{"formula": "(001)-oriented Ti3NbC4 surface", "sg": "I4/mmm", "xc": "DFT-r2SCAN", "surface energy [J m⁻²]": 1.69}